Calculated properties

Calculations on a surface Mo atom (bonded to 10 Mo, and to Cl and Sn of the adsorbate; 0.1 Å above the adsorbate-free surface's top heavy atom; one of 3 alike) beside reacted SnCl4 (split into Sn (on Mo) and 4 × Cl (on Mo)) on clean Mo(110) surface (coverage 0.89 per nm²) with r2SCAN+rVV10 (remark: other products may be lower) yield a Mo-Mo bond length (min) of 2.66 Å, a max. Mo-Mo bond distance of 3.23 Å, a d(Mo–Cl_ads) of 2.53 Å and a d(Mo–Sn_ads) of 2.99 Å.